DFT results

| crystal | space group | theory | spin polarization at the Fermi level [%] |
|---|---|---|---|
| RhCoLa4 | C2/m, monoclinic | DFT-r2SCAN | 4 |
| RhRb4SbBr12 | P4/mmm, tetragonal | r²SCAN+rVV10 | -42 |
| Y2MgCo9 | R3m | DFT-r2SCAN | -44 |
| NaV2Se3S | Pm | DFT-r2SCAN | 95 |